Simulation summary

| Formula | Space group | System | Theory | Remark | Result |
|---|---|---|---|---|---|
| h-BN | P63/mmc | interstitial Pt | r2SCAN+rVV10 | this charge state isn't settled | platinum Bader net charge at a total defect charge of +2 0.62 e |
| ZrO2 | P42/nmc | interstitial Pt | r²SCAN | - | platinum Bader net charge at a total defect charge of +5 1.46 e; platinum Bader net charge at a total defect charge of +4 1.45 e; platinum Bader net charge at a total defect charge of +2 0.78 e; platinum Bader net charge at a total defect charge of 0 0.03 e |
| InP | - | Pt(In) | r2SCAN+rVV10 | - | platinum Bader net charge at a total defect charge of +1 -0.25 e; platinum Bader net charge at a total defect charge of 0 -0.27 e; platinum Bader net charge at a total defect charge of -2 -0.39 e |
| CuAu-ordered AlGaAs2 | No. 115 | Pt(Al), ordered alloy | r²SCAN | - | platinum Bader net charge at a total defect charge of +2 -0.30 e; platinum Bader net charge at a total defect charge of -2 -0.49 e |
| 3C-SiC | - | Pt(Si) | r²SCAN | - | platinum Bader net charge at a total defect charge of +2 0.50 e; platinum Bader net charge at a total defect charge of +1 0.42 e; platinum Bader net charge at a total defect charge of -1 0.21 e |
| molybdenite (MoS2) | No. 194 | Pt(i) | r2SCAN+rVV10 | - | platinum Bader net charge at a total defect charge of 0 0.08 e |
| cuprite (Cu2O) | - | Pt(Cu) | r²SCAN | - | platinum Bader net charge at a total defect charge of +1 0.13 e; platinum Bader net charge at a total defect charge of 0 0.02 e; platinum Bader net charge at a total defect charge of -1 -0.13 e |
| β-Si3N4 | - | Pt(Si) | r²SCAN | this charge state isn't settled | platinum Bader net charge at a total defect charge of 0 1.07 e; platinum Bader net charge at a total defect charge of -1 0.88 e; platinum Bader net charge at a total defect charge of -2 0.53 e |